DFT results

According to PBE, the (110) surface of L10 NiPd (P4/mmm) (7.7 Å film) has a surface energy γ of 1.70 J/m2.
At the optB88-vdW level, a (001) slab of wolframite indium tantalate (P2/c) (5.2 Å thick layer) (remark: doubtful: it includes the strain energy of another functional's geometry) shows a surface energy γ of 1.51 J/m2.
According to WC, a (11-20) slab of PbSnSTe (R3m) (6.5 Å thick layer) has a surface energy γ of 0.50 J/m2.
At the PBEsol level, a (11-20) slab of GaAl4P3As2 (R3m) (5.9 Å thick layer) shows a surface energy γ of 0.93 J/m2.
According to PBEsol, a (11-20) slab of Li3LaCSe (P3m1) (6.1 Å thick layer) (remark: doubtful: it includes the strain energy of another functional's geometry) has a surface energy γ of 0.82 J/m2.
According to PBE, a (010) slab of Sc2Pt3Si2 (Pbam) (4.4 Å thick layer) has a surface energy γ of 1.71 J/m2.
According to PW91, a (010) slab of In2GaAl2As5 (Cm) (4.1 Å thick layer) (remark: doubtful: it includes the strain energy of another functional's geometry) has a surface energy γ of 0.47 J/m2.
According to PBE, the (110) surface of Au (Fm-3m) (13.2 Å film) has a surface energy γ of 0.94 J/m2. In the lab, Au (Fm-3m) shows a mean surface energy of 1.41 J/m² (at melting point, in vacuum, zero creep).
At the PET-OMat-S (machine-learned potential) level, a (11-20) slab of InGaSb2 (P3m1) (6.7 Å thick layer) shows a surface energy γ of 0.34 J/m2.
At the PBEsol level, a (010) slab of FeSbS (P21/c) (11.7 Å thick layer) (remark: doubtful) shows a surface energy γ of 1.22 J/m2.
At the LDA level, a (11-20) slab of B3P2Sb (P3m1) (10.2 Å thick layer) (remark: doubtful: it includes the strain energy of another functional's geometry) shows a surface energy γ of 1.56 J/m2.
According to PBEsol, a (0001) slab of dhcp palladium (6.8 Å thick layer) has a surface energy γ of 1.65 J/m2. Experimentally, Pd (fcc, Fm-3m) has a mean surface energy of 2.1 J/m².
According to LDA, the (001) surface of rutile HfO2 (P42/mnm) (6.4 Å film) (remark: doubtful: it includes the strain energy of another functional's geometry) has a surface energy γ of 2.04 J/m2.
According to PBE, the (11-20) surface of Ca2SbCl (P3m1) (4.6 Å film) (remark: doubtful: it includes the strain energy of another functional's geometry) has a surface energy γ of 0.42 J/m2.
According to LDA, the (11-20) surface of WSiC2 (P3m1) (9.3 Å film) (remark: doubtful: it includes the strain energy of another functional's geometry) has a surface energy γ of 2.49 J/m2.
According to revPBE, a (110) slab of molybdenum tetraboride (MoB4) (Immm) (10.1 Å thick layer) (remark: doubtful: it includes the strain energy of another functional's geometry) has a surface energy γ of 1.85 J/m2.